First-principles data

r2SCAN run on tetragonal BaAcGaO4 (I4mm, #107) finished: calculated density = 8.026 g/cm^3, average nearest-neighbor distance = 2.198 angstrom, lattice constant a = 3.964 angstrom, lattice parameter c = 13.12 angstrom, mean distance between the barium site and the 9 closest atoms = 2.785 angstrom
r2SCAN run on zincblende magnesium selenide, biaxially strained by -1.5% in the (110) plane finished: calculated density = 3.329 g/cm^3, average nearest-neighbor distance = 2.553 angstrom, distance from selenium to the closest atom in its first coordination shell = 2.553 angstrom, distance from selenium to the furthest atom in its first coordination sphere = 2.564 angstrom, relative change in the (110) interplanar spacing = 1.397 % [observed: unstrained MgSe (rock salt, Fm-3m): density 4.21 g/cm³]
HSE06 run on tetragonal Ba3Sc2Cu2O5Te2 (I4/mmm, #139) finished: calculated density = 6.133 g/cm^3, average nearest-neighbor distance = 2.387 angstrom, lattice constant a = 4.231 angstrom, lattice parameter c = 29.16 angstrom, mean distance between the tellurium site and the 4 closest atoms = 2.654 angstrom
r2SCAN run on monoclinic Ru4Al7In5 (Cm, #8) finished: calculated density = 6.340 g/cm^3, average nearest-neighbor distance = 2.555 angstrom, lattice constant a = 9.802 angstrom, b lattice parameter = 9.718 angstrom, lattice parameter c = 6.422 angstrom, conventional unit cell angle β = 91.53 °
r2SCAN run on cubic MgYCuZn (F-43m, #216) finished: calculated density = 5.348 g/cm^3, average nearest-neighbor distance = 2.901 angstrom, lattice constant a = 6.700 angstrom, mean distance between the yttrium site and the 8 closest atoms = 2.901 angstrom
PBEsol run on Sn2PbSiO8 (Imm2) finished: calculated density = 7.229 g/cm^3, average nearest-neighbor distance = 1.911 angstrom, lattice constant a = 6.645 angstrom, b lattice parameter = 6.654 angstrom, lattice parameter c = 6.241 angstrom, mean distance between the lead site and the 6 closest atoms = 2.141 angstrom
HSE06 run on tetragonal CsKHgSe2 (I-4m2, #119) finished: calculated density = 4.983 g/cm^3, average nearest-neighbor distance = 3.157 angstrom, lattice constant a = 4.849 angstrom, lattice parameter c = 15.04 angstrom, mean distance between the potassium site and the 4 closest atoms = 2.942 angstrom
r2SCAN run on trigonal BaInAlGe2 (P3m1, #156) finished: calculated density = 5.261 g/cm^3, average nearest-neighbor distance = 2.807 angstrom, lattice constant a = 4.434 angstrom, lattice parameter c = 7.866 angstrom, mean distance between the barium site and the 6 closest atoms = 3.349 angstrom
r2SCAN run on monoclinic Sc5Pd (C2/m, #12) finished: calculated density = 4.077 g/cm^3, average nearest-neighbor distance = 2.874 angstrom, lattice constant a = 11.18 angstrom, b lattice parameter = 3.404 angstrom, lattice parameter c = 7.609 angstrom, conventional unit cell angle β = 111.3 °
r2SCAN run on orthorhombic SrYPtGa (Amm2, #38) finished: calculated density = 7.005 g/cm^3, average nearest-neighbor distance = 2.830 angstrom, lattice constant a = 4.007 angstrom, b lattice parameter = 4.111 angstrom, lattice parameter c = 12.70 angstrom, mean distance between the strontium site and the 7 closest atoms = 3.339 angstrom
PBEsol run on rhombohedral MgMoCl6 (R-3, #148) finished: calculated density = 3.119 g/cm^3, average nearest-neighbor distance = 2.384 angstrom, lattice constant a = 6.097 angstrom, lattice parameter c = 16.52 angstrom, mean distance between the chlorine site and the 2 closest atoms = 2.436 angstrom
HSE06 run on monoclinic Li2SnGeSeS3 (Cm, #8) finished: calculated density = 3.496 g/cm^3, average nearest-neighbor distance = 2.347 angstrom, lattice constant a = 8.471 angstrom, b lattice parameter = 9.220 angstrom, lattice parameter c = 6.043 angstrom, conventional unit cell angle β = 130.0 °
r2SCAN run on orthorhombic HfZr2Pt3Ga3 (Amm2, #38) finished: calculated density = 12.19 g/cm^3, average nearest-neighbor distance = 2.684 angstrom, lattice constant a = 3.583 angstrom, b lattice parameter = 12.31 angstrom, lattice parameter c = 7.141 angstrom, mean distance between the gallium site and the 4 closest atoms = 2.627 angstrom
PBEsol run on In2AlN3 (Fmm2) finished: calculated density = 7.171 g/cm^3, average nearest-neighbor distance = 2.058 angstrom, lattice constant a = 4.454 angstrom, b lattice parameter = 13.18 angstrom, lattice parameter c = 4.714 angstrom, mean first-shell distance ⟨R⟩ for the N site = 2.415 angstrom
HSE06 run on orthorhombic Cs2P2S5O (Imm2, #44) finished: calculated density = 2.584 g/cm^3, average nearest-neighbor distance = 2.242 angstrom, lattice constant a = 7.302 angstrom, b lattice parameter = 9.362 angstrom, lattice parameter c = 9.474 angstrom, average S nearest-neighbor distance = 1.996 angstrom
r2SCAN run on tetragonal zinc germanium diarsenide (P-4m2, #115) finished: calculated density = 5.305 g/cm^3, average nearest-neighbor distance = 2.435 angstrom, lattice constant a = 3.981 angstrom, lattice parameter c = 5.685 angstrom, shortest Zn nearest-neighbor distance = 2.425 angstrom [observed: ZnGeAs2 (chalcopyrite, I-42d): density 5.32 g/cm³]
r2SCAN run on tetragonal SrCuGe3 (I4mm, #107) finished: calculated density = 6.141 g/cm^3, average nearest-neighbor distance = 2.638 angstrom, lattice constant a = 4.461 angstrom, lattice parameter c = 10.03 angstrom, mean distance between the copper site and the 5 closest atoms = 2.479 angstrom
r2SCAN run on Sn2TaNbO7 (Cm) finished: calculated density = 6.655 g/cm^3, average nearest-neighbor distance = 1.934 angstrom, lattice constant a = 8.096 angstrom, b lattice parameter = 7.027 angstrom, lattice parameter c = 5.480 angstrom, conventional unit cell angle β = 93.85 °
r2SCAN run on Fe3Ni5 (P2/m) finished: calculated density = 8.670 g/cm^3, average nearest-neighbor distance = 2.470 angstrom, lattice constant a = 5.016 angstrom, b lattice parameter = 3.487 angstrom, lattice parameter c = 5.614 angstrom, conventional unit cell angle β = 115.9 °
r2SCAN run on tetragonal HfTiRuN3 (I4mm, #107) finished: calculated density = 9.754 g/cm^3, average nearest-neighbor distance = 2.069 angstrom, lattice constant a = 3.108 angstrom, lattice parameter c = 13.02 angstrom, mean distance between the ruthenium site and the 6 closest atoms = 2.196 angstrom
r2SCAN run on tetragonal Sc2CoPd (P4/mmm, #123) finished: calculated density = 6.330 g/cm^3, average nearest-neighbor distance = 2.767 angstrom, lattice constant a = 3.221 angstrom, lattice parameter c = 6.456 angstrom, mean distance between the cobalt site and the 8 closest atoms = 2.741 angstrom
r2SCAN run on SrIrRhB2 (I-4m2) finished: calculated density = 8.300 g/cm^3, average nearest-neighbor distance = 2.345 angstrom, lattice constant a = 3.905 angstrom, lattice parameter c = 10.61 angstrom, mean distance between the rhodium site and the 4 closest atoms = 2.108 angstrom
r2SCAN run on tetragonal AlVPd2 (P4/mmm, #123) finished: calculated density = 8.595 g/cm^3, average nearest-neighbor distance = 2.642 angstrom, lattice constant a = 2.790 angstrom, lattice parameter c = 7.217 angstrom, mean distance between the aluminum site and the 12 closest atoms = 2.670 angstrom
r2SCAN run on tetragonal ZrW2Mo5 (I4/mmm, #139) finished: calculated density = 11.97 g/cm^3, average nearest-neighbor distance = 2.748 angstrom, lattice constant a = 4.507 angstrom, lattice parameter c = 12.82 angstrom, mean distance between the zirconium site and the 8 closest atoms = 2.789 angstrom